- YSc$_{2}$In$_{2}$N$_{5}$ (space group No. 160): SevenNet-0 (machine-learned potential) average volume per atom 12.7 Å³/atom